Calculated properties

When the H_i defect in triclinic Bi6Ti3TeO18 (P1) (at the allowed chemical potentials that minimize its formation energy) is calculated with r²SCAN with HSE06 band edges (remark: further charges may be stable), the formation energy with Fermi level at valence band top (charge +1) is -1.54 eV and the formation energy with Fermi level at valence band top (charge -1) is 4.06 eV.

We ran r²SCAN with HSE06 band edges on the Mg_Al defect in triclinic Ru3Al2Si3 (P-1) (2i, frac. coords. 0.05 0.64 0.27, growth conditions minimizing the defect's E_form) and found that its formation energy with Fermi level at valence band top (charge 0) is -0.07 eV and its formation energy with Fermi level at valence band top (charge -1) is -0.07 eV.